DFT results

Task: estimate the r²SCAN result for La2MnPd4Ge3 [No. 115].
Answer: plasma frequency 2.83 eV, Fermi velocity v_F (rms) 3.85 ×10⁵ m/s, interconnect figure of merit ρλ 25.4 ×10⁻¹⁶ Ω m², lowest Drude plasma frequency 1.67 eV, largest intraband plasma frequency 3.25 eV and best-axis ρλ 19.6 ×10⁻¹⁶ Ω m²

Q: What does r²SCAN give for Ba2Ni2Cu [No. 71]?
A: The plasma frequency is 3.00 eV, the Fermi velocity v_F (rms) is 4.37 ×10⁵ m/s, the interconnect figure of merit ρλ is 25.5 ×10⁻¹⁶ Ω m², the lowest Drude plasma frequency is 1.76 eV, the largest intraband plasma frequency is 3.57 eV and the best-axis ρλ is 19.6 ×10⁻¹⁶ Ω m².